Simulation summary

At the r2SCAN+U+rVV10 shifted to the HSE06 gap level, NiO2 [R-3m] shows a refractive index extrapolated to infinite wavelength of 2.81, an ε_inf of 7.91, a 589 nm refractive index of 3.15, a birefringence in the long-wavelength limit of 0.673, a Δn(589 nm) of 0.859 and a V-number of 6.1.
According to r2SCAN shifted to the HSE06 gap, LiAgGa₂Se₄ [#82] has a refractive index extrapolated to infinite wavelength of 2.48, an ε_inf of 6.14, a 589 nm refractive index of 2.70, a birefringence in the long-wavelength limit of 0.015, a Δn(589 nm) of 0.004 and a threshold energy for direct absorption of 1 per micrometer of 2.42 eV.
According to r2SCAN+U+rVV10 shifted to the HSE06 gap, RbHgMnCl5 [C2/c] has a refractive index extrapolated to infinite wavelength of 1.80, an ε_inf of 3.24, a 589 nm refractive index of 1.85, a birefringence in the long-wavelength limit of 0.077, a Δn(589 nm) of 0.089 and a V-number of 19.
According to r2SCAN+U+rVV10 shifted to the HSE06 gap, In₂TiCl₅ [#8] has a refractive index extrapolated to infinite wavelength of 1.95, an ε_inf of 3.82, a 589 nm refractive index of 2.04, a birefringence in the long-wavelength limit of 0.054, a Δn(589 nm) of 0.065 and a threshold energy for direct absorption of 1 per micrometer of 2.68 eV.
According to r2SCAN shifted to the HSE06 gap, YMoN₃ [#26] has a refractive index extrapolated to infinite wavelength of 2.92, an ε_inf of 8.55, a 589 nm refractive index of 3.19, a birefringence in the long-wavelength limit of 0.348, a Δn(589 nm) of 0.434 and a threshold energy for direct absorption of 1 per micrometer of 2.75 eV.
According to r2SCAN shifted to the HSE06 gap with spin–orbit coupling, Na₂LaBiO₄ [#10] has a refractive index extrapolated to infinite wavelength of 2.15, an ε_inf of 4.63, a 589 nm refractive index of 2.26, a birefringence in the long-wavelength limit of 0.173, a Δn(589 nm) of 0.201 and a threshold energy for direct absorption of 1 per micrometer of 2.93 eV.
At the r2SCAN+rVV10 shifted to the HSE06 gap level, Rb₂KIrBr₆ [#225] shows a refractive index extrapolated to infinite wavelength of 1.84, an ε_inf of 3.37, a 589 nm refractive index of 1.88, a V-number of 24, a threshold energy for direct absorption of 1 per micrometer of 3.52 eV and a calculated absorption onset relative to the band gap of 0.46 eV.
At the r2SCAN+rVV10 shifted to the HSE06 gap level, Na₂TlAg₃Cl₆ [#12] shows a refractive index extrapolated to infinite wavelength of 1.95, an ε_inf of 3.81, a 589 nm refractive index of 2.01, a birefringence in the long-wavelength limit of 0.030, a Δn(589 nm) of 0.035 and a V-number of 23.